Computed values

At the r2SCAN+rVV10 level, Li₅InSn [R3m, rhombohedral] shows a density of 3.53 g/cm^3, a decomposition energy (negative if stable) of 2 meV atom⁻¹, an energy of cohesion of 2.42 eV/atom and a total DOS at the Fermi energy of 0.22 per eV per atom.
According to r2SCAN+rVV10, TlSbP₂S₆ [P2₁, monoclinic] has a magnetic moment per atom of 0.00 μ_B/atom.
At the r2SCANh, of the electrons alone, at long wavelengths level, wurtzite-stannite copper zinc silicon selenide shows a Δn of 0.084 and a n of 2.678.
According to Meep, on r2SCAN+rVV10 with the gap of HSE06, K₂AsTe₃ [P2₁/c, monoclinic] has a wire-grid polarisation extinction ratio for 193 nm light of 24.4 dB and a WGP transmittance at 193 nm of 28 %.
According to DFT-r2SCAN, CaZnGe [P63/mmc] has a formation energy of -0.63 eV/atom.
According to DFT-HSE06, NiAs₂O₆ [P3̄1m, trigonal] (remark: without scattering by spins) has a κph(300 K) along a from HSE06 Boltzmann transport calculations of 25.31 W/m-K, a b-axis lattice thermal conductivity at room temperature (HSE06, phonon BTE) of 25.31 W/m-K, a lattice part of the thermal conductivity parallel to c at room temperature (Boltzmann transport theory, HSE06 hybrid DFT) of 13.17 W/m-K, an average isotopically pure lattice thermal conductivity at room temperature (BTE, HSE06) of 21.44 W/m-K and a κL along the highest-κL direction (BTE, HSE06, 300 K) of 25.31 W/m-K.
According to r2SCAN+rVV10, the (010) facet of Ca₃Sn₂O₇ [Cmc2₁, orthorhombic] has an E_surf of 1.45 J/m2.
At the r2SCAN+U level, ZnMnTi2O6 [R3] (remark: without LO-TO splitting) shows a highest-frequency Γ mode without LO–TO splitting of 776 cm-1.